{"compound": "a bilayer of WSiGeN4 (N-Si-N-W-N-Ge-N from the bottom) on WSi2N4 in AbBcBbA AcCbCcA stacking", "system": "sites lettered from the bottom, anions in capitals, strained to a common lattice", "method": "optB86b-vdW", "remark": "not checked against measurements", "relative energy with respect to AbBcBbA BaAcAaB stacking [meV per unit cell]": 81.17, "distance from the top atomic plane of the lower layer to the bottom atomic plane of the upper layer [Å]": 3.463, "electrostatic potential offset between vacuum plateaus (top minus bottom) [mV]": -542.3}